Calculated properties

initially bare Mo(110), then modified (added S: 3.6 per nm²), recoil ejection of Mo from the surface, kick along the outward normal to the Mo atom, which has 10 Mo-Mo and 1 Mo-S bonds to the surface and lies 1.68 Å below the highest atom, 0.84 nm² cell at 0 K, one trajectory after a recoil of 8.081 eV
functional: r2SCAN molecular dynamics
Mo kinetic energy perpendicular to the surface at 14.41 fs: 6.98 eV
Mo kinetic energy perpendicular to the surface at 26.91 fs: 5.71 eV
Mo kinetic energy perpendicular to the surface at 43.68 fs: 4.44 eV
Mo kinetic energy perpendicular to the surface at 62.7 fs: 3.38 eV
Mo kinetic energy perpendicular to the surface at 80.9 fs: 2.51 eV
Mo kinetic energy perpendicular to the surface at 106.01 fs: 1.67 eV